Simulation summary

famatinite-type Cu₃SbSe₄
functional: HSE12s
density of states within about 0.4 eV of the Fermi level: 0.097 states/eV per atom

TaNb2WCo8 in P3m1, neutral Co vacancy (site 2 of 4), 36-atom cell
functional: r²SCAN
density of states within about 0.4 eV of the Fermi level: 1.155 states/eV per atom
spin polarisation near the Fermi level: -19.61 %
net spin moment of the cell: 35.44 μB
largest spin moment on one atom: 1.709 μB

Sr2CuO3 in Immm, Sb substituting for Cu, 1 in 5
functional: r2SCAN+D3(BJ)
remark: doubtful: the average over energy may be far from the value at the Fermi level itself, and can even change the other way
density of states within about 0.4 eV of the Fermi level: 0.142 states/eV per atom

YbAg2Si2 in I4/mmm, Li substituting for Ag, 1 in 10
functional: r²SCAN
remark: doubtful: the average over energy may be far from the value at the Fermi level itself, and can even change the other way
density of states within about 0.4 eV of the Fermi level: 2.385 states/eV per atom

Co1 Fe2 Ge1 in F4̄3m, substitutional Mg impurity at the Co site, 1-in-8 replacement
functional: r²SCAN
density of states within about 0.4 eV of the Fermi level: 0.560 states/eV per atom
spin polarisation near the Fermi level: -32.24 %
net spin moment of the cell: 47.02 μB
largest spin moment on one atom: 2.913 μB

Rh9Co2Zn in P4/mmm, neutral Co vacancy, 48-atom cell
functional: PBEsol
density of states within about 0.4 eV of the Fermi level: 1.302 states/eV per atom
spin polarisation near the Fermi level: -3.87 %
net spin moment of the cell: 21.14 μB
largest spin moment on one atom: 1.944 μB

Au1 C2 Si1 V4 in P6̄m2, neutral C-on-Si antisite defect, supercell of 32 atoms
functional: r²SCAN
density of states within about 0.4 eV of the Fermi level: 0.647 states/eV per atom

Co2 Hf3 Ni2 Si5 in Pmm2
functional: HSE06
density of states within about 0.4 eV of the Fermi level: 0.381 states/eV per atom